DFT results

formula; space group; theory; remark; magnetization M [μB/atom]
CrSc2ZnO6; P2_1/c, monoclinic; r²SCAN+U; the magnetic order is undecided; 0.20
AuSnO3; Cmmm; r2SCAN; -; 0.00
SrGa2O3S; P-31c; r²SCANh; -; 0.00
Ru3Sr2O9; I23, cubic; r2SCAN; -; 0.00